Li$_{2}$Ni$_{3}$Si$_{4}$ in P-3m1
functional: r²SCAN
net moment: 0.00 μB per atom

Li2AgBiSe3 in Cc
functional: r2SCAN+rVV10
net moment: 0.00 μB per atom

OsO$_{2}$Cl in P4/mmm
functional: GGA-PBEsol
net moment: 0.00 μB per atom

Y2ON in P-6m2
functional: r²SCAN
net moment: 0.00 μB per atom

RbHgScTe$_{3}$ in Cmcm
functional: r²SCAN
net moment: 0.00 μB per atom

Ni$_{2}$H in Pn-3m
functional: r²SCAN
net moment: 0.33 μB per atom

Pb$_{2}$Pt$_{3}$Se$_{6}$ in P3m1
functional: HSE
net moment: 0.00 μB per atom

Hf3InC2 in P63/mmc
functional: r2SCAN+rVV10
net moment: 0.00 μB per atom

LaNi$_{2}$Sn$_{2}$ in P4/nmm
functional: r²SCAN
net moment: 0.00 μB per atom

CdHfF$_{6}$ in Fm-3m
functional: HSE
net moment: 0.00 μB per atom

Sn$_{3}$Se$_{2}$Br$_{2}$ in P2$_{1}$/m
functional: r2SCAN+rVV10
net moment: 0.00 μB per atom

LiMgCd$_{2}$ in I4/mmm
functional: r²SCAN
net moment: 0.00 μB per atom

ZrCu$_{4}$Al in F-43m
functional: GGA-PBE
net moment: 0.00 μB per atom

PbZn(BO$_{3}$)I in P3
functional: r²SCAN
net moment: 0.00 μB per atom

CaPdN in P4/mmm
functional: r²SCAN
net moment: 0.00 μB per atom

Si$_{12}$O$_{23}$ in C2
functional: r²SCAN
net moment: 0.00 μB per atom

Fe$_{2}$TiSi in I4/mmm
functional: r²SCAN
net moment: 0.00 μB per atom

Zr$_{2}$AlC MAX phase
functional: GGA-PBEsol
net moment: 0.00 μB per atom

Zr2Al in I4/mmm
functional: GGA-PBE
net moment: 0.00 μB per atom

NiZnAl$_{2}$ in P4/mmm
functional: r²SCAN
net moment: 0.00 μB per atom

TcAlSi in C2/m
functional: r2SCAN+rVV10
net moment: 0.00 μB per atom

CaSnSe$_{2}$ in R-3m
functional: r²SCAN
net moment: 0.00 μB per atom

Li$_{2}$CaPb in Fm-3m
functional: r²SCAN
net moment: 0.00 μB per atom

LuMgNi$_{2}$B$_{8}$ in Amm2
functional: r²SCAN
net moment: 0.00 μB per atom